Computed values

## gaseous PHMe2, name: dimethylphosphine
PBE0-D3(BJ)//ωB97X-D3(BJ) results
vertical ionization energy: 8.86 eV

## gaseous WH5, name: tungsten pentahydride
CCSD(T)//ωB97X-D3(BJ) results
remark: not checked against measurements
vertical ionization energy: 8.72 eV
adiabatic ionization energy (the cation is rearranged): 8.54 eV
vertical electron affinity: 0.96 eV
adiabatic electron affinity: 1.41 eV
anion vertical detachment energy: 2.65 eV

## gaseous LuBr, name: lutetium monobromide
B2GP-PLYP-D3(BJ)//ωB97X-D3(BJ) results
remark: not checked against measurements
vertical ionization energy: 7.01 eV
adiabatic ionization energy: 6.98 eV

## gaseous GeMeCl2, name: dichloro(methyl)germanium
B2GP-PLYP-D3(BJ)//ωB97X-D3(BJ) results
remark: not checked against measurements
vertical ionization energy: 8.74 eV
adiabatic ionization energy: 7.63 eV
vertical electron affinity: 1.96 eV
adiabatic electron affinity: 2.84 eV
anion vertical detachment energy: 3.45 eV

## gaseous RhBr2, name: rhodium dibromide
CCSD(T)//ωB97X-D3(BJ) results
remark: not checked against measurements
vertical ionization energy: 9.71 eV
vertical electron affinity: 3.46 eV
adiabatic electron affinity: 3.54 eV
anion vertical detachment energy: 3.63 eV

## gaseous InCl2(OtBu), name: (tert-butoxo)dichloroindium
PBE0-D3(BJ)//ωB97X-D3(BJ) results
remark: not checked against measurements
vertical ionization energy: 9.82 eV
vertical electron affinity: 0.80 eV
adiabatic electron affinity: 2.07 eV
anion vertical detachment energy: 3.23 eV

## gaseous BH(NH3), name: amminehydridoboron
r2SCAN-D4//ωB97X-D3(BJ) results
remark: not checked against measurements; a ground state's spin is unsure
vertical ionization energy: 6.52 eV
adiabatic ionization energy: 6.16 eV

## gaseous Ge(OEt)3, name: triethoxogermanium
r2SCAN-D4//ωB97X-D3(BJ) results
remark: not checked against measurements
vertical ionization energy: 7.81 eV
adiabatic ionization energy: 6.80 eV
vertical electron affinity: 1.45 eV
adiabatic electron affinity: 2.48 eV
anion vertical detachment energy: 3.15 eV

## gaseous BH(OMe), name: hydrido(methoxo)boron
ωB97M-V//ωB97X-D3(BJ) results
remark: not checked against measurements
vertical ionization energy: 7.84 eV
adiabatic ionization energy: 6.22 eV
adiabatic electron affinity: 0.16 eV
anion vertical detachment energy: 0.43 eV

## gaseous Y(SH)3, name: tris(sulfanyl)yttrium
B2GP-PLYP-D3(BJ)//ωB97X-D3(BJ) results
remark: not checked against measurements
vertical ionization energy: 9.54 eV
adiabatic ionization energy: 8.74 eV
vertical electron affinity: 1.08 eV
adiabatic electron affinity: 1.32 eV
anion vertical detachment energy: 1.65 eV

## gaseous RuMe(CO), name: carbonyl(methyl)ruthenium
ωB97M-V//ωB97X-D3(BJ) results
remark: not checked against measurements
vertical ionization energy: 7.59 eV
adiabatic ionization energy: 7.40 eV

## gaseous SiOI, name: iodooxosilicon
B2GP-PLYP-D3(BJ)//ωB97X-D3(BJ) results
remark: not checked against measurements
vertical ionization energy: 9.34 eV
vertical electron affinity: 2.63 eV
adiabatic electron affinity: 3.26 eV
anion vertical detachment energy: 3.53 eV

## gaseous B(CH2tBu)Cl2, name: dichloro(neopentyl)borane
ωB97M-V//ωB97X-D3(BJ) results
vertical ionization energy: 10.71 eV
adiabatic ionization energy: 9.87 eV

## gaseous SiMe2Et, name: ethyldimethylsilicon
ωB97M-V//ωB97X-D3(BJ) results
remark: not checked against measurements
vertical ionization energy: 7.03 eV
adiabatic ionization energy: 5.97 eV
vertical electron affinity: 0.36 eV
anion vertical detachment energy: 1.48 eV

## gaseous Ta(tBu)F4, name: (tert-butyl)tetrafluorotantalum
ωB97M-V//ωB97X-D3(BJ) results
remark: not checked against measurements
vertical ionization energy: 10.19 eV
adiabatic ionization energy: 8.72 eV
vertical electron affinity: 0.45 eV
adiabatic electron affinity: 1.04 eV
anion vertical detachment energy: 1.94 eV

## gaseous ScI, name: scandium monoiodide
B2GP-PLYP-D3(BJ)//ωB97X-D3(BJ) results
remark: not checked against measurements; a ground state's spin is unsure
vertical ionization energy: 6.41 eV
adiabatic ionization energy: 6.40 eV
adiabatic electron affinity: 1.29 eV

## gaseous TiF4(CO), name: carbonyltetrafluorotitanium
B2GP-PLYP-D3(BJ)//ωB97X-D3(BJ) results
remark: not checked against measurements
vertical ionization energy: 14.09 eV
vertical electron affinity: 0.54 eV
adiabatic electron affinity: 1.54 eV
anion vertical detachment energy: 2.42 eV

## gaseous NbFCl4, name: tetrachlorofluoroniobium
r2SCAN-D4//ωB97X-D3(BJ) results
remark: not checked against measurements
vertical ionization energy: 10.95 eV
adiabatic ionization energy: 10.23 eV
vertical electron affinity: 2.17 eV
adiabatic electron affinity: 2.93 eV
anion vertical detachment energy: 3.11 eV

## gaseous SnMe3(CH2SiMe3), name: trimethyl(trimethylsilylmethyl)tin
PBE0-D3(BJ)//ωB97X-D3(BJ) results
remark: not checked against measurements
vertical ionization energy: 8.78 eV
adiabatic ionization energy: 8.08 eV

## gaseous As2, name: diarsenic
PBE0-D3(BJ)//ωB97X-D3(BJ) results
vertical ionization energy: 9.64 eV
adiabatic ionization energy: 9.46 eV

## gaseous GeMe3(dmae), name: (2-dimethylaminoethoxy)trimethylgermane
ωB97M-V//ωB97X-D3(BJ) results
remark: not checked against measurements
vertical ionization energy: 8.32 eV
adiabatic ionization energy: 7.21 eV

## gaseous TaCl4(acac), name: (acetylacetonato)tetrachlorotantalum
ωB97M-V//ωB97X-D3(BJ) results
remark: not checked against measurements
vertical ionization energy: 9.60 eV
adiabatic ionization energy: 8.94 eV
vertical electron affinity: 1.99 eV
adiabatic electron affinity: 2.24 eV
anion vertical detachment energy: 2.55 eV

## gaseous BH(OiPr), name: hydrido(isopropoxo)boron
ωB97M-V//ωB97X-D3(BJ) results
remark: not checked against measurements
vertical ionization energy: 7.58 eV
adiabatic ionization energy: 5.86 eV
adiabatic electron affinity: 0.16 eV
anion vertical detachment energy: 0.47 eV

## gaseous CHF2CN, name: difluoroacetonitrile
CCSD(T)//ωB97X-D3(BJ) results
vertical ionization energy: 13.89 eV
adiabatic ionization energy: 13.30 eV